r²SCAN+rVV10 gives Pca2₁ ZrO₂ with Al on 6.25% and Ta on 6.25% of the cation sites ((001)-oriented film at -2% epitaxial strain, biaxial, one Zr₂₈Al₂Ta₂O₆₄ special quasirandom structure, uniform switching through the t-phase) a mean anion displacement relative to the cations of 0.559 Å and a Z* of an anion averaged over its travel of -2.05 e.
r²SCAN+rVV10 predicts that polar orthorhombic (Pca21) ZrO₂ ((011) film, +3% biaxial strain, homogeneous switching via the tetragonal phase) (remark: the tetragonal structure is distorted) has a mean anion displacement relative to the cations of 0.496 Å and a Z* of an anion averaged over its travel of -1.92 e.
r²SCAN+rVV10 gives polar orthorhombic (Pca21) Hf0.5Zr0.5O2 with Al on 3.12% of the cation sites and H on 1.56% of the anion sites (stress-free, one quasi-random Zr16Hf15AlO63H cell, uniform polarization reversal through the tetragonal structure) a mean anion displacement relative to the cations of 0.549 Å and a Z* of an anion averaged over its travel of -1.95 e.
r²SCAN+rVV10 gives wurtzite AlN co-doped with In (4.17% of cation sites) and La (4.17% of cation sites) (no applied stress, one quasirandom Al₄₄In₂La₂N₄₈ supercell, single-domain homogeneous reversal by way of the h-BN-type structure) a mean anion displacement relative to the cations of 1.194 Å and a Z* of an anion averaged over its travel of -2.97 e.